SevenNet-0 (machine-learned potential) gives tetragonal SnCuO₂ in #99 (remark: doubtful: it includes the strain energy of another functional's geometry) a formation energy of -0.9 eV per atom.
GGA-PBE gives monoclinic ordered Ge₀.₅Si₀.₅SO in #5 a formation energy of -1.2 eV per atom.
GGA-PBEsol gives AgAuTe in Cmcm a formation energy of 0.1 eV per atom.
SevenNet-0 (machine-learned potential) gives FePdSn4 in I422 a formation energy of -0.2 eV per atom.
optB88-vdW gives a 2D sheet of PtSnNbSe₅S a formation energy of -0.4 eV per atom.
GGA-PBEsol gives monoclinic ordered HfSn₀.₅Ge₀.₅O₄ in #6 a formation energy of -2.5 eV per atom.
RPBE predicts that monoclinic Pd₃CoGe₂Si₂ in #6 (remark: doubtful: it includes the strain energy of another functional's geometry) has a formation energy of -0.4 eV per atom.
PBE+D3(BJ) predicts that rhombohedral LiSbO₃ in #148 (remark: doubtful: it includes the strain energy of another functional's geometry) has a formation energy of -1.7 eV per atom.
rev-vdW-DF2 gives orthorhombic NiPtCo₂ in #47 a formation energy of 0.0 eV per atom.
r²SCAN predicts that monoclinic Pb₃Se₂Te in #11 (remark: doubtful: it includes the strain energy of another functional's geometry) has a formation energy of -0.6 eV per atom.
PET-OMat-S (machine-learned potential) gives a 2D sheet of orthorhombic PbSiCSn in #25 (1 monolayer) (remark: doubtful: it includes the strain energy of another functional's geometry) a formation energy of 0.4 eV per atom.
PET-MAD-S 1.6 (machine-learned potential) gives monoclinic Ga₂Al₄NP₂As₃ in #8 a formation energy of -0.5 eV per atom.